Calculated properties

When a random alloy of LaAuGe₀.₇₅Sn₀.₂₅ in P6₃mc is calculated with DFT (r2SCAN), the formation energy is -0.96 eV per atom.